Relaxed structures from a DFT study of an ordered monolayer of the carboxylic acid C7HF5O2 (R-COOH → RCOO* + H*, R = pentafluorophenyl, H* on a surface anion) on bare anatase TiO2(101)

They can include metastable forms, forms that only their symmetry keeps from distorting, and reference structures, such as a clean host or a free molecule. Many lattices were held, and may come from another functional. Learned potentials proposed many of the starting structures, and made any amorphous part.

A slab (14 C, 10 F, 2 H, 52 O and 24 Ti atoms), relaxed in rev-vdW-DF2 with the first 18 atoms held:
102
Lattice="-5.6626 -5.1237 0 5.6626 -5.1237 0 0 0 42" pbc="T T F"
O -0.002 -8.722 1
O -1.889 -3.598 1
O 1.886 -3.598 1
O -1.889 -6.62 1.66
O 1.886 -6.62 1.66
O -0.002 -1.496 1.66
Ti -0.001 -7.128 1.878
Ti -1.889 -2.004 1.878
Ti 1.886 -2.004 1.878
Ti -0.002 -9.903 2.408
O -3.777 -5.164 2.402
O -0.002 -5.164 2.402
O 3.773 -5.164 2.402
Ti -1.89 -4.779 2.408
Ti 1.885 -4.779 2.408
O -0.001 -8.077 3.378
O -1.889 -2.953 3.378
O 1.886 -2.953 3.378
O -1.888 -5.212 4.481
O 1.882 -5.212 4.483
O -0.003 -0.084 4.484
Ti -0.004 -8.599 5.325
Ti -1.895 -3.461 5.322
Ti 1.886 -3.462 5.324
O -1.889 -8.17 5.393
O 1.882 -8.17 5.394
O -0.004 -3.052 5.401
O -3.777 -6.68 5.982
O -0.004 -6.674 5.994
O 3.768 -6.679 5.982
Ti -1.887 -6.305 6.068
Ti 1.881 -6.304 6.07
Ti -0.004 -1.19 6.085
O -0.006 -9.604 6.896
O -1.906 -4.487 6.885
O 1.898 -4.487 6.887
O -0.005 -1.564 8.025
O -1.889 -6.684 8.057
O 1.88 -6.685 8.06
Ti -0.005 -10.015 8.827
Ti -1.894 -4.87 8.814
Ti 1.881 -4.876 8.821
O -3.788 -4.476 8.946
O -0.005 -4.497 8.907
O 3.775 -4.475 8.951
O -1.892 -3 9.509
O 1.88 -3.002 9.518
O -0.005 -8.137 9.611
Ti -1.891 -7.741 9.665
Ti 1.884 -7.743 9.671
Ti -0.004 -2.643 9.659
O -1.885 -5.885 10.434
O 1.86 -5.897 10.437
O -0.005 -0.842 10.384
O 2.013 -8.062 11.626
O -2.004 -8.047 11.614
O -0.019 -3.036 11.593
Ti -1.879 -6.185 12.348
Ti -0.004 -1.192 12.337
Ti 1.847 -6.19 12.361
O -3.778 -5.868 12.497
O -0.02 -5.853 12.482
O 3.761 -5.892 12.504
O -0.004 -9.452 12.682
Ti 3.826 -4.026 13.143
O 1.906 -4.409 13.207
Ti -3.838 -4.002 13.171
O -1.924 -4.418 13.282
Ti -0.004 -3.893 13.354
O 0.007 -2.175 13.92
O -1.876 -7.357 13.975
O 1.746 -7.333 13.984
H -1.317 -7.204 14.783
H 1.138 -7.073 14.759
O 4.509 -4.557 14.99
O -4.537 -4.598 15.052
O 0.051 -4.571 15.253
C -0.031 -9.971 15.527
O -0.029 -6.734 15.857
C -0.326 -5.515 16.029
F -1.96 -3.115 16.1
F 1.766 -1.827 16.368
C -0.119 -0.423 16.839
C -2.021 -3.986 17.126
C -1.221 -5.143 17.17
C 0.758 -1.463 17.184
F 3.632 -4.26 17.479
C 4.513 -5.239 17.742
F 1.972 -7.694 18.036
C -2.938 -3.682 18.128
C -1.375 -5.97 18.3
C 0.598 -2.181 18.368
F -0.634 -7.078 18.461
F 1.41 -3.214 18.661
C 4.372 -5.915 18.952
C -3.069 -4.526 19.227
C -2.277 -5.67 19.317
C -0.421 -1.836 19.256
F 3.392 -5.584 19.811
F -3.961 -4.246 20.191
F -2.398 -6.481 20.385
F -0.576 -2.53 20.397

A slab (14 C, 10 F, 2 H, 52 O and 24 Ti atoms), relaxed in rev-vdW-DF2 with the first 18 atoms held:
102
Lattice="-9.4376 5.1237 0 -1.8875 -5.1237 0 0 0 42" pbc="T T F"
O -1.889 -3.598 1
O -7.552 1.525 1
O -3.777 1.525 1
O -7.552 -1.496 1.66
O -3.777 -1.496 1.66
O -9.44 3.627 1.66
Ti -5.664 -2.004 1.878
Ti -1.889 -2.004 1.878
Ti -7.551 3.12 1.878
Ti -1.89 -4.779 2.408
O -9.439 -0.04 2.402
O -5.664 -0.04 2.402
O -1.889 -0.04 2.402
Ti -7.552 0.345 2.408
Ti -3.777 0.345 2.408
O -5.664 -2.953 3.378
O -1.889 -2.953 3.378
O -7.552 2.171 3.378
O -7.557 -0.09 4.482
O -3.776 -0.089 4.472
O -9.438 5.032 4.489
Ti -1.888 -3.477 5.326
Ti -7.558 1.658 5.319
Ti -3.779 1.653 5.322
O -3.776 -3.057 5.393
O -9.44 2.073 5.396
O -5.669 2.07 5.396
O -5.669 -1.557 5.973
O -1.887 -1.557 5.986
O -7.554 3.563 5.991
Ti -7.554 -1.191 6.068
Ti -3.777 -1.192 6.059
Ti -9.443 3.935 6.09
O -1.876 -4.493 6.898
O -7.566 0.635 6.888
O -3.786 0.631 6.88
O -3.788 -1.581 8.011
O -7.551 -1.563 8.051
O -9.435 3.55 8.068
Ti -1.89 -4.902 8.834
Ti -3.781 0.228 8.818
Ti -7.562 0.256 8.806
O -1.895 0.619 8.906
O -5.673 0.651 8.922
O -9.442 0.62 8.973
O -1.884 -3.016 9.526
O -7.564 2.121 9.539
O -5.673 -3.028 9.566
Ti -3.779 -2.642 9.619
Ti -9.448 2.49 9.708
Ti -5.666 2.491 9.652
O -7.531 -0.78 10.424
O -3.799 -0.836 10.37
O -9.475 4.323 10.452
O -3.703 -3.013 11.55
O -5.759 2.175 11.61
O -9.434 2.14 11.668
Ti -3.756 -1.199 12.331
Ti -7.586 -1.08 12.315
O -9.462 -0.696 12.433
Ti -9.503 4.022 12.396
O -5.675 -0.77 12.471
O -1.899 -0.803 12.491
O -3.778 0.776 12.718
Ti -5.578 1.067 13.144
Ti -3.826 -3.915 13.231
O -7.534 0.659 13.247
O -1.942 -4.433 13.258
Ti -9.433 1.087 13.274
O -3.821 -2.227 13.901
O -5.708 2.882 13.938
O -9.432 2.916 14.008
H -7.565 -1.95 14.867
O -4.954 0.561 15.039
H -9.649 2.939 15.01
O -2.674 0.503 15.054
O -9.475 0.519 15.19
C -3.818 0.262 15.551
C -9.715 1.096 16.326
F -7.079 3.371 16.309
F -5.939 -1.523 16.397
O -9.899 2.329 16.461
C -3.855 -0.424 16.877
C -4.925 -1.253 17.249
C -9.751 0.185 17.52
C -7.483 3.955 17.46
F -1.787 0.568 17.583
C -2.835 -0.25 17.825
C -4.978 -1.873 18.492
F -7.148 1.822 18.454
C -7.506 3.121 18.571
F -6.009 -2.691 18.801
C -10.163 0.644 18.785
F -10.555 1.921 18.978
C -2.883 -0.846 19.082
C -3.953 -1.673 19.415
C -7.931 3.611 19.801
C -10.2 -0.177 19.909
F -1.907 -0.615 19.98
F -3.997 -2.28 20.609
F -7.989 2.798 20.867
F -10.614 0.31 21.092

A slab (14 C, 10 F, 2 H, 52 O and 24 Ti atoms), relaxed in rev-vdW-DF2 with the first 18 atoms held:
102
Lattice="-9.4376 5.1237 0 -1.8875 -5.1237 0 0 0 42" pbc="T T F"
O -1.889 -3.598 1
O -7.552 1.525 1
O -3.777 1.525 1
O -7.552 -1.496 1.66
O -3.777 -1.496 1.66
O -9.44 3.627 1.66
Ti -5.664 -2.004 1.878
Ti -1.889 -2.004 1.878
Ti -7.551 3.12 1.878
Ti -1.89 -4.779 2.408
O -9.439 -0.04 2.402
O -5.664 -0.04 2.402
O -1.889 -0.04 2.402
Ti -7.552 0.345 2.408
Ti -3.777 0.345 2.408
O -5.664 -2.953 3.378
O -1.889 -2.953 3.378
O -7.552 2.171 3.378
O -7.554 -0.092 4.485
O -3.777 -0.088 4.471
O -9.44 5.032 4.481
Ti -1.891 -3.472 5.323
Ti -7.553 1.647 5.324
Ti -3.778 1.664 5.334
O -3.776 -3.054 5.391
O -9.44 2.067 5.397
O -5.668 2.07 5.397
O -5.666 -1.559 5.983
O -1.889 -1.557 5.981
Ti -3.775 -1.173 6.037
O -7.554 3.565 5.983
Ti -7.558 -1.192 6.079
Ti -9.439 3.933 6.069
O -1.884 -4.498 6.889
O -7.552 0.628 6.896
O -3.785 0.627 6.882
O -3.777 -1.575 8.013
O -9.434 3.538 8.049
O -7.565 -1.585 8.051
Ti -1.895 -4.904 8.82
Ti -7.554 0.211 8.827
Ti -3.776 0.228 8.852
O -9.442 0.618 8.939
O -5.671 0.609 8.946
O -1.888 0.617 8.908
O -5.669 -3.022 9.504
O -1.894 -3.026 9.537
Ti -3.775 -2.611 9.572
O -7.554 2.089 9.575
Ti -9.441 2.47 9.66
Ti -5.668 2.466 9.677
O -7.562 -0.829 10.426
O -3.768 -0.838 10.411
O -9.45 4.305 10.424
O -3.845 -3.056 11.526
O -9.47 2.111 11.618
O -5.608 2.103 11.629
Ti -9.476 3.967 12.34
Ti -7.557 -1.164 12.356
O -9.448 -0.779 12.425
Ti -3.783 -1.216 12.456
O -5.664 -0.777 12.454
O -1.905 -0.841 12.454
O -1.929 -4.461 13.098
Ti -3.794 -3.973 13.064
O -7.563 0.669 13.125
Ti -9.439 1.039 13.201
O -3.76 0.619 13.269
Ti -5.646 1.058 13.26
O -3.772 -2.354 13.909
O -9.383 2.86 13.961
O -5.717 2.893 13.96
H -9.35 2.907 14.974
H -5.985 2.898 14.987
O -9.626 0.455 15.115
O -5.789 0.554 15.155
F -1.378 0.44 15.614
C -9.97 1.096 16.188
F -5.458 -1.692 16.337
C -6.068 1.168 16.267
O -6.284 2.408 16.325
O -9.645 2.268 16.457
C -0.865 0.065 16.824
C -10.864 0.341 17.143
F -2.976 -0.889 17.329
C -5.775 -1.046 17.472
C -6.094 0.328 17.493
C -1.712 -0.602 17.696
C -10.412 -0.08 18.392
F -5.401 -3.115 18.577
C -5.731 -1.804 18.636
F -9.133 0.165 18.756
C -6.387 0.881 18.756
C -1.231 -1.025 18.931
F -6.727 2.178 18.896
C -9.345 4.358 19.285
F -2.037 -1.71 19.765
C -6.025 -1.225 19.865
C -6.355 0.128 19.925
F -8.871 3.941 20.472
F -6.006 -1.968 20.981
F -6.662 0.693 21.106

A slab (7 C, 5 F, 1 H, 34 O and 16 Ti atoms), relaxed in rev-vdW-DF2 with the first 12 atoms held:
63
Lattice="1.8875 5.1237 0 -7.5501 0 0 0 0 42" pbc="T T F"
O -3.777 1.525 1
O -0.002 1.525 1
O -5.664 3.627 1.66
O -1.889 3.627 1.66
Ti -3.776 3.12 1.878
Ti -0.001 3.12 1.878
Ti -3.777 0.345 2.408
Ti -0.002 0.345 2.408
O -3.777 5.083 2.402
O -0.002 5.083 2.402
O -3.776 2.171 3.378
O -0.001 2.171 3.378
O -5.66 5.037 4.478
O -1.892 5.033 4.486
Ti -3.776 1.657 5.324
Ti -0.003 1.655 5.324
O -5.664 2.073 5.392
O -1.892 2.071 5.398
O -3.775 3.565 5.997
O -0.005 3.569 5.973
Ti -5.666 3.936 6.068
Ti -1.888 3.939 6.075
O -3.777 0.631 6.891
O -0.008 0.637 6.888
O -5.693 3.547 8.021
O -1.864 3.56 8.07
Ti -3.775 0.245 8.822
Ti -0.012 0.229 8.824
O -5.671 0.617 8.924
O -1.893 0.648 8.941
O -3.775 2.128 9.492
O -0.013 2.091 9.604
Ti -5.67 2.481 9.634
Ti -1.894 2.501 9.684
O -5.696 4.289 10.382
O -1.872 4.349 10.453
O -5.548 2.113 11.563
O -2.012 2.175 11.657
Ti -5.628 3.956 12.333
Ti -1.93 4.055 12.37
O -3.774 4.371 12.475
O -0.008 4.377 12.504
O 0.005 0.801 12.76
Ti -1.81 1.078 13.191
Ti -5.684 1.22 13.242
O -3.786 0.658 13.346
O -5.672 2.919 13.899
O -1.895 2.887 14.013
H -1.647 3.182 14.91
O -6.428 0.517 15.074
O -1.144 0.496 15.074
C -0.003 0.087 15.488
C -5.653 4.124 16.516
F -0.508 3.945 16.591
F -3.247 4.048 16.619
C 0.715 3.512 16.973
C -4.449 3.552 16.973
C -4.42 2.437 17.807
C 0.726 2.406 17.816
F -0.431 1.836 18.209
C -5.613 1.861 18.232
F -3.247 1.916 18.207
F -5.599 0.783 19.035

A slab (7 C, 5 F, 1 H, 34 O and 16 Ti atoms), relaxed in rev-vdW-DF2 with the first 12 atoms held:
63
Lattice="1.8875 5.1237 0 -7.5501 0 0 0 0 42" pbc="T T F"
O -3.777 1.525 1
O -0.002 1.525 1
O -5.664 3.627 1.66
O -1.889 3.627 1.66
Ti -3.776 3.12 1.878
Ti -0.001 3.12 1.878
Ti -3.777 0.345 2.408
Ti -0.002 0.345 2.408
O -3.777 5.083 2.402
O -0.002 5.083 2.402
O -3.776 2.171 3.378
O -0.001 2.171 3.378
O -5.663 5.036 4.473
O -1.892 5.033 4.482
Ti -3.778 1.652 5.326
Ti -0.003 1.662 5.335
O -5.664 2.07 5.395
O -1.893 2.071 5.394
O -3.779 3.568 5.986
O -0.004 3.567 5.976
Ti -5.664 3.95 6.043
Ti -1.893 3.937 6.068
O -3.769 0.625 6.889
O -0.012 0.628 6.887
O -5.684 3.544 8.017
O -1.889 3.537 8.048
Ti -3.783 0.209 8.825
Ti -0.007 0.219 8.855
O -5.668 0.611 8.909
O -1.896 0.609 8.947
O -3.782 2.1 9.514
O -0.011 2.09 9.549
Ti -5.666 2.497 9.579
Ti -1.901 2.47 9.663
O -5.65 4.274 10.412
O -1.891 4.298 10.43
O -5.656 2.05 11.531
O -1.942 2.096 11.627
Ti -5.634 3.916 12.438
Ti -1.886 3.923 12.358
O -0.001 4.347 12.418
O -3.763 4.273 12.466
Ti -5.686 1.149 13.084
O -3.803 0.632 13.236
O 0.023 0.628 13.182
Ti -1.943 1.013 13.241
O -5.675 2.783 13.907
O -1.76 2.856 13.974
H -1.192 2.826 14.822
O -1.811 0.466 15.133
F -5.665 0.049 15.634
C -0.827 0.836 15.911
O -0.354 1.983 15.958
C -4.569 4.465 16.501
C 1.657 4.844 16.712
F -2.752 2.976 16.88
C -4.025 3.342 17.111
C 0.888 4.077 17.586
F -0.395 4.416 17.821
C -4.821 2.582 17.969
C -6.139 2.956 18.22
F -4.313 1.477 18.547
F 0.647 2.211 19.043

A slab (7 C, 5 F, 1 H, 34 O and 16 Ti atoms), relaxed in rev-vdW-DF2 with the first 12 atoms held:
63
Lattice="1.8875 5.1237 0 -7.5501 0 0 0 0 42" pbc="T T F"
O -3.777 1.525 1
O -0.002 1.525 1
O -5.664 3.627 1.66
O -1.889 3.627 1.66
Ti -3.776 3.12 1.878
Ti -0.001 3.12 1.878
Ti -3.777 0.345 2.408
Ti -0.002 0.345 2.408
O -3.777 5.083 2.402
O -0.002 5.083 2.402
O -3.776 2.171 3.378
O -0.001 2.171 3.378
O -5.661 5.037 4.478
O -1.892 5.033 4.485
Ti -3.774 1.647 5.335
Ti -0.008 1.664 5.314
O -5.666 2.075 5.39
O -1.891 2.068 5.401
O -3.776 3.565 6
O -0.005 3.57 5.971
Ti -5.663 3.929 6.06
Ti -1.892 3.946 6.083
O -3.788 0.628 6.893
O -0.004 0.638 6.885
O -5.694 3.549 8.027
O -1.86 3.556 8.062
Ti -0.028 0.257 8.789
Ti -3.773 0.215 8.865
O -5.677 0.619 8.934
O -1.894 0.638 8.939
O -3.778 2.126 9.481
O -0.011 2.09 9.609
Ti -5.656 2.469 9.619
Ti -1.898 2.516 9.692
O -5.7 4.298 10.377
O -1.903 4.327 10.456
O -5.515 2.146 11.597
O -2.034 2.131 11.622
Ti -5.725 4.056 12.249
Ti -1.912 3.929 12.503
O -0.032 4.328 12.499
O -3.804 4.36 12.549
O -0.023 0.808 12.716
Ti -5.688 1.101 13.149
O -3.797 0.683 13.341
Ti -1.893 1.168 13.25
O -1.856 2.843 13.991
O -5.807 2.943 13.962
H 0.944 3.072 14.515
O -6.38 0.585 15.03
O -1.103 0.438 15.07
C 0.06 0.219 15.543
F -0.051 3.447 16.434
C -5.514 4.575 16.824
C 1.016 3.697 17.229
F -5.27 0.395 17.405
C -4.401 4.677 17.675
C 1.082 2.987 18.421
F 0.095 2.13 18.76
C -4.316 3.968 18.87
C -5.354 3.12 19.247
F -3.243 4.113 19.671
F -5.279 2.42 20.389

A slab (14 C, 10 F, 2 H, 84 O and 40 Ti atoms), relaxed in rev-vdW-DF2 with the first 30 atoms held:
150
Lattice="-9.4376 5.1237 0 0 -10.2475 0 0 0 42" pbc="T T F"
O -0.002 -8.722 1
O -5.665 -3.598 1
O -1.889 -3.598 1
O -7.552 1.525 1
O -3.777 1.525 1
O -5.664 -6.62 1.66
O -1.889 -6.62 1.66
O -7.552 -1.497 1.66
O -3.777 -1.497 1.66
O -0.002 -1.496 1.66
Ti -3.776 -7.128 1.878
Ti -0.001 -7.128 1.878
Ti -5.664 -2.004 1.878
Ti -1.889 -2.004 1.878
Ti -7.551 3.12 1.878
Ti -0.002 -9.903 2.408
O -7.552 -5.164 2.402
O -3.777 -5.164 2.402
O -0.002 -5.164 2.402
Ti -5.665 -4.779 2.408
Ti -1.89 -4.779 2.408
O -5.664 -0.04 2.402
O -1.889 -0.041 2.402
Ti -7.552 0.345 2.408
Ti -3.777 0.345 2.408
O -3.776 -8.077 3.378
O -0.001 -8.077 3.378
O -5.664 -2.953 3.378
O -1.889 -2.953 3.378
O -7.552 2.171 3.378
O -5.67 -5.217 4.482
O -1.891 -5.211 4.476
O -7.552 -0.086 4.479
O -3.776 -0.088 4.476
O -9.435 5.03 4.482
Ti -9.435 -3.472 5.324
Ti -5.669 -3.471 5.324
Ti -1.889 -3.472 5.324
Ti -7.553 1.659 5.341
Ti -3.779 1.651 5.323
O -1.888 -8.183 5.397
O -7.552 -3.055 5.396
O -3.779 -3.058 5.398
O -0.002 -3.05 5.392
O -5.666 2.074 5.392
O -3.779 -6.679 5.977
O -9.436 -1.559 5.975
O -5.668 -1.559 5.976
O -1.889 -1.555 5.979
O -7.553 3.562 6.005
Ti -5.662 -6.313 6.069
Ti -1.888 -6.316 6.063
Ti -7.552 -1.17 6.054
Ti -3.779 -1.191 6.066
Ti -0.006 -1.189 6.07
O -9.432 -4.502 6.889
O -5.675 -4.501 6.888
O -1.874 -4.491 6.886
O -7.552 0.632 6.895
O -3.796 0.632 6.887
O -1.897 -6.706 8.012
O -7.554 -1.562 8.033
O -3.773 -1.582 8.016
O -5.656 -6.709 8.063
O -0.013 -1.585 8.065
Ti -9.436 -4.901 8.82
Ti -5.675 -4.898 8.819
Ti -1.893 -4.9 8.82
Ti -3.779 0.222 8.823
O -7.555 -4.524 8.941
O -3.777 -4.505 8.902
Ti -7.555 0.231 8.876
O -1.895 0.618 8.9
O -0.005 -4.495 8.957
O -5.667 0.629 8.959
O -9.432 -3.017 9.484
O -5.678 -3.017 9.488
O -7.554 2.112 9.535
O -3.784 -8.159 9.589
Ti -1.886 -7.777 9.618
O -1.888 -3.037 9.592
Ti -3.785 -2.652 9.624
Ti -7.556 -2.604 9.598
Ti -0.007 -2.638 9.679
Ti -5.665 2.487 9.676
O -1.911 -5.971 10.375
O -5.65 -5.92 10.445
O -7.555 -0.834 10.439
O -3.76 -0.847 10.379
O -0.03 -0.798 10.448
O -1.781 -8.16 11.544
O -7.558 -3.043 11.565
O -3.891 -3.034 11.55
O -9.32 2.147 11.658
O -5.786 2.152 11.659
Ti -1.93 -6.315 12.323
Ti -3.746 -1.193 12.331
Ti -5.662 -6.23 12.361
Ti -0.012 -1.115 12.365
O -7.559 -5.864 12.455
O -3.805 -5.937 12.479
O -0.006 -5.909 12.495
Ti -7.555 -1.18 12.523
O -5.668 -0.781 12.498
O -1.87 -0.815 12.489
O -1.901 -4.363 12.743
O -3.773 0.761 12.743
Ti -7.559 -3.955 13.101
Ti -1.926 -9.058 13.215
Ti -0.064 -4.083 13.191
Ti -3.75 -3.934 13.224
Ti -5.611 1.049 13.189
O -0.009 -9.6 13.337
O -5.667 -4.477 13.336
O -7.557 0.624 13.332
O -1.926 -7.366 13.882
O -3.752 -2.241 13.892
O -7.552 -2.33 13.964
O -9.431 2.856 14.02
O -5.696 2.867 14.016
H -5.323 -7.12 14.88
H -0.43 -2.021 14.859
O -0.773 -4.658 15.057
O -3.038 -4.648 15.054
O -4.907 0.507 15.052
O -2.639 0.485 15.065
C -1.91 -5.075 15.471
C -3.776 0.093 15.487
F -1.409 -1.314 16.441
C -1.928 -6.156 16.502
F -4.347 -6.262 16.56
F -8.97 -1.188 16.609
C -3.797 -0.953 16.553
C -2.632 -1.647 16.929
F -6.174 -0.801 16.883
C -0.742 -6.759 16.969
C -3.133 -6.727 16.955
C -5.001 -1.397 17.138
C -0.761 -7.868 17.814
C -3.166 -7.821 17.812
C -2.654 -2.728 17.799
C -5.039 -2.481 18.014
F -1.513 -3.381 18.106
C -1.974 -8.402 18.237
F -9.047 -3.308 18.222
F -4.347 1.903 18.206
C -3.865 -3.157 18.337
F -6.205 -2.88 18.552
F -1.999 0.772 19.046
F -3.895 -4.213 19.167

A slab (14 C, 10 F, 2 H, 84 O and 40 Ti atoms), relaxed in rev-vdW-DF2 with the first 30 atoms held:
150
Lattice="-7.5501 -10.2475 0 5.6626 -5.1237 0 0 0 42" pbc="T T F"
O -1.89 -13.846 1
O -3.777 -8.722 1
O -0.002 -8.722 1
O -1.89 -3.598 1
O 1.886 -3.598 1
O -3.777 -11.744 1.66
O -0.002 -11.744 1.66
O -1.889 -6.62 1.66
O 1.886 -6.62 1.66
O -0.002 -1.496 1.66
Ti -1.889 -12.252 1.878
Ti -3.776 -7.128 1.878
Ti -0.001 -7.128 1.878
Ti 3.774 -7.128 1.878
Ti 1.886 -2.004 1.878
Ti -1.89 -15.026 2.408
O -5.664 -10.288 2.402
O -1.889 -10.288 2.402
Ti -3.777 -9.903 2.408
Ti -0.002 -9.903 2.408
O -3.777 -5.164 2.402
O -0.002 -5.164 2.402
O 3.773 -5.164 2.402
Ti -1.89 -4.779 2.408
Ti 1.885 -4.779 2.408
O -1.889 -13.2 3.378
O -3.776 -8.077 3.378
O -0.002 -8.077 3.378
O -1.889 -2.953 3.378
O 1.886 -2.953 3.378
O -3.775 -10.33 4.464
O 0 -10.338 4.481
O -1.883 -5.211 4.479
O 1.887 -5.218 4.483
O -0.006 -0.092 4.483
Ti -1.889 -13.73 5.334
Ti -3.777 -8.579 5.327
Ti 0.005 -8.592 5.323
Ti -1.884 -3.473 5.326
Ti 1.879 -3.471 5.325
O -3.779 -13.304 5.391
O -5.665 -8.177 5.396
O -1.884 -8.178 5.395
O 1.889 -8.178 5.396
O -0.002 -3.055 5.399
O -5.668 -11.805 5.97
O -1.887 -11.802 5.975
Ti -3.777 -11.431 6.024
O -3.777 -6.68 5.971
O 0.004 -6.684 5.991
O 3.775 -6.681 5.989
Ti -0.007 -11.436 6.066
Ti -1.883 -6.315 6.069
Ti 1.894 -6.311 6.072
Ti -0.001 -1.181 6.086
O -1.878 -14.745 6.893
O -3.784 -9.614 6.879
O 0.009 -9.622 6.887
O -1.888 -4.491 6.892
O 1.872 -4.499 6.89
O -3.78 -11.823 7.98
O -1.904 -6.704 8.016
O 0.017 -11.824 8.057
O 1.903 -6.703 8.063
O -0.008 -1.582 8.058
Ti -3.781 -10.007 8.82
Ti 0.01 -10.016 8.815
Ti -1.881 -4.897 8.826
Ti 1.873 -4.899 8.822
Ti -1.891 -15.182 8.866
O -5.664 -9.625 8.949
O -1.887 -9.642 8.913
O 1.894 -9.612 8.946
O 3.77 -4.525 8.904
O -0.008 -4.508 8.951
O -1.889 -13.263 9.5
Ti -3.778 -12.887 9.52
O 0.007 -8.135 9.491
O 1.883 -3.018 9.488
O -3.782 -8.167 9.576
Ti -1.883 -7.777 9.623
O -1.886 -3.031 9.609
Ti -5.679 -7.767 9.667
Ti 1.891 -7.763 9.676
Ti 0.003 -2.627 9.705
O -3.788 -11.12 10.359
O 0.013 -11.04 10.44
O -1.906 -5.978 10.38
O 1.886 -5.92 10.452
O -0.009 -0.816 10.452
O -3.788 -13.321 11.493
O -1.778 -8.166 11.548
O -5.767 -8.098 11.633
O 1.794 -8.107 11.646
O 0.117 -3.02 11.624
Ti -3.764 -11.431 12.322
Ti -1.842 -6.33 12.325
Ti -0.049 -11.339 12.353
Ti 1.868 -6.246 12.362
O -1.9 -11.058 12.456
O -5.675 -11.024 12.5
O -3.779 -5.905 12.485
O 0.012 -5.915 12.494
O 3.763 -5.925 12.469
Ti -0.029 -1.205 12.507
O -3.774 -9.496 12.728
O -1.875 -4.363 12.758
Ti 3.788 -3.938 13.065
Ti -5.614 -9.195 13.168
Ti 1.974 -9.223 13.178
Ti -1.925 -9.073 13.223
O -1.903 -14.718 13.31
O -0.022 -9.629 13.324
O 1.897 -4.497 13.347
Ti -0.02 -3.969 13.267
O -3.776 -12.544 13.856
O -1.902 -7.378 13.887
O -0.004 -12.511 13.985
O 1.862 -7.419 14.007
O -0.026 -2.29 13.994
H 0.123 -12.219 14.907
H 1.688 -7.139 14.924
O -4.939 -9.748 15.027
O -2.669 -9.769 15.062
O -3.046 -4.706 15.054
O -0.777 -4.732 15.068
C -3.811 -10.132 15.497
C -1.913 -5.128 15.479
F -1.508 -11.6 16.482
F 0.473 -6.443 16.536
C -1.932 -6.206 16.52
C -3.855 -11.083 16.645
F -4.341 -6.245 16.669
C -0.753 -6.846 16.949
F -6.207 -10.743 17.041
C -3.134 -6.74 17.022
C -2.712 -11.794 17.06
C -5.055 -11.37 17.33
C -0.763 -7.944 17.804
C -3.163 -7.826 17.893
C -2.753 -12.736 18.083
F 0.392 -8.533 18.17
C -1.974 -8.435 18.283
F -4.34 -8.303 18.346
C -5.107 -12.306 18.359
F -1.636 -13.391 18.451
C -3.956 -12.993 18.737
F 1.282 -2.302 18.999
F -1.994 -9.492 19.114
F 3.549 -3.643 19.734
